Calculated properties

[HISS] interstitial chlorine in amorphous indium gallium oxide (In:Ga = 1:2), E_F = E_CBM, with respect to ½Cl2, site geometry at charge -1: chloride ion, d(Cl–Ga) = 2.27 and 2.61 Å (remark: a learned potential made the glass; not checked against measurements; one site in one model): formation energy (charge -1) = -1.04 eV
[DFT-r2SCAN] Y-doped, O-deficient tetragonal ZrO2 (P42/nmc) with Y on 6.25% of cation sites and compensating vacancies on 1.56% of O sites, Zr30Y2O63 SQS supercell, one configuration, matched to the polar phase's (111) plane at +1% biaxial strain, own lowest-energy orientation (remark: the same calculation in r2SCAN+rVV10 missed its lab check; the tetragonal cell is distorted, and is tetragonal only on average): mean static permittivity (at fixed strain) = 40.2, static permittivity normal to the film (at fixed strain, with its fourfold axis at about 55° to the film's normal) = 32.7, lowest principal static permittivity (at fixed strain) = 20.6, middle principal static permittivity (at fixed strain) = 40.9, highest principal static permittivity (at fixed strain) = 59.0
[r2SCAN on HSE06 geometries] monoclinic HfO2, F_{O}–N_{O} center, defect charge +1, S = 1/2, O positions (3 × Hf, d_avg = 2.08 Å) and (3 × Hf, d_avg = 2.08 Å), ~C1 point symmetry (remark: this charge is never the stable one): net spin on all the F atoms = 0.01 electrons, net spin on all the Hf atoms = 0.00 electrons, net spin on all the N atoms = 0.83 electrons, net spin on all the O atoms = 0.17 electrons
[transition-state theory on r2SCAN+rVV10] H-covered Si0.75Ge0.25(001) 2×1 surface, epitaxially strained by −1.0% to match Si, reaction H* + H* → H2(g) (recombinative desorption) at the two atoms of one dimer (Si-H and Ge-H), 2.36 nm² slab cell (remark: this method missed its lab check on barriers; a higher saddle may lie on the way; one random arrangement of the alloy; other bonds change too; the surface rearranged as it relaxed): log10 of the rate constant of crossing the barrier in s⁻¹ (400 °C) = -3.1, log10 of the rate constant of crossing the barrier in s⁻¹ (600 °C) = 0.7, log10 of the rate constant of crossing the barrier in s⁻¹ (800 °C) = 3.1, log10 of the rate constant of crossing the barrier in s⁻¹ (1000 °C) = 4.8